r2SCAN predicts that Rb2TiWN4 (space group I-4, No. 82) has a formation energy per atom of -0.99 eV/atom.

r2SCAN gives YWO4 (space group Cmmm, No. 65) a volume of 13.0 Å³/atom.

PBEsol+DMFT predicts that manganese hexafluorotitanate (MnTiF6) (space group P-1, No. 2) ((010)-plane biaxial strain: -1%) has a largest screened d-shell local moment in the paramagnetic phase of 4.892 Bohr magnetons and a largest instantaneous d-shell moment m_inst of 4.903 Bohr magnetons.

LDA predicts that ZrMn4In (space group F-43m, No. 216) (↑↑↓↓) (remark: doubtful) has a density of states within about 0.2 eV of the Fermi energy of 1.546 states/eV per atom, a highest spin moment of any atom of 0.000 Bohr magnetons and a ΔE vs. the calculation with initially parallel spins of -0.017 meV per Mn atom.